orthorhombic Hf1 N2 Ti1 (space group Pmmn) was studied in DFT (PBEsol), where its formation energy equals -1.95 eV atom⁻¹.
Within r2SCAN+rVV10, CuO (space group P4/nmm) is found to have a density ρ of 5.806 g cm⁻³, a mean NN distance of 1.929 Å, an a of 3.818 Å, a c-axis lattice parameter of 3.122 Å and a shortest Cu–X distance (X any atom) of 1.929 Å. As measured, CuO (tenorite, C2/c) has a density of 6.509 g/cm³ (299 K, X-ray density).
Within DFT (PBEsol), rhombohedral Cd1 Co4 Mg2 O7 (space group R3m) is found to have a V/N of 11.8 Å³ per atom.
Within SCAN, trigonal Br6 Ni2 Pb1 (space group P-31m) is found to have a net spin moment of 0.44 μ_B/atom.